DFT results

formula & space group & case & expt. & method & remark & surface energy per unit area [J/m2] \\
\hline
ordered CdS0.25Se0.25Te0.5(11-20) surface & R3m, rhombohedral & slab thickness = 8.8 Å & - & r2SCAN & - & 0.26 \\
SiO2 & Pna21 & (100) surface, 5.1 Å film & SiO2 (phase not stated): mean surface energy = 0.287 J/m² & PBEsol & - & 0.70 \\
fluorite-type CoSi2 & Fm-3m & (110) surface, 3.8 Å film & - & r2SCAN & - & 1.81 \\
MoP4(001) surface & C2/c, monoclinic & slab thickness = 10.8 Å & - & LDA & doubtful: it includes the strain energy of another functional's geometry & 1.27 \\